Simulation summary

SSeSn, two-dimensional (2D) nanosheet by PBE+D3 (remark: doubtful) => ionization potential 6.30 eV
dinickel boride (Ni2B) [I4/mcm] by WC => D(E) averaged from about 0.4 eV below to about 0.4 eV above E_F 0.651 states/eV per atom